DFT results

## monoclinic UYCs2Se4 [P2/m]
r²SCAN+rVV10 results
magnetization: 0.13 T

## orthorhombic AgGdRbTe3 [Cmcm]
r²SCAN+rVV10 results
magnetization: 0.39 T
spin polarisation at the Fermi level: 34 %

## CoRh3 [Pm-3m]
r2SCAN results
magnetization: 0.83 T
spin polarisation at the Fermi level: -40 %

## rhombohedral GaPdSrBa [R3m]
r²SCAN+rVV10 results
magnetization: 0.015 T
spin polarisation at the Fermi level: -26 %